We ran rev-vdW-DF2 on the reaction Ir(chd)* → Ir(cyclo[CH2CHCHCHCHCH])* + H* on Ir(211) (chd: 1,3-cyclohexadiene) (remark: the barrier may be far too high, as the path may not begin at the reactant's lowest pose) and found that its C-H bond length in the transition state (breaking bond) is 1.49 Å, its rigid-slab imaginary frequency at the first-order saddle point, given as a positive number is 733 cm⁻¹, its net Bader charge of the adsorbate at the transition state is 0.17 e and its zero-point energy contribution to the forward activation barrier is -0.09 eV.